Computed values

Formula & Case & Method & Remark & Result \\
\hline
hydroxylated α-cristobalite SiO$_2$(101) (single silanols, 4.9 OH/nm²) & C atom (in C6H17HfN2; bonded to 3 H and C; one of 2 alike) of the adsorbed product of the step O-Hf(NEtMe)3* + H2 → O-HfH(NEtMe)2* + HNEtMe (earlier: Hf(NEtMe)4 binds at O-H and loses NEtMe as HNEtMe), coverage 0.61 per nm² & PBEsol ΔSCF on r2SCAN+rVV10 geometries & its lab check passed, but had no case like this; the product may have lower forms & core-level C 1s binding energy (from the vacuum level of the adsorbate-free surface, calibrated to one measured line) 289.75 eV \\
bare Ru(0001) slab & C atom (in CH3; bonded to 3 H, and to 3 Ru of the surface) of reacted HfCp2Me2 (split into C11H13Hf (on Ru) and CH3 (on Ru)), coverage 0.99 per nm² & r2SCAN ΔSCF on r2SCAN+rVV10 geometries & its lab check passed, but had no case like this; other products may be lower & core-level C 1s binding energy (from the Fermi level, calibrated to one measured line) 284.26 eV \\
bare Mo(110) slab & C atom (bonded to H and 2 C, and to Mo of the surface) of intact adsorbed (benzene)(1,3-cyclohexadiene)ruthenium, coverage 0.89 per nm² & RPBE ΔSCF on r2SCAN+rVV10 geometries & its lab check passed, but had no case like this; partly dissociated, with a bond stretched by over 18% & core-level C 1s binding energy (from the Fermi level, calibrated to one measured line) 283.66 eV \\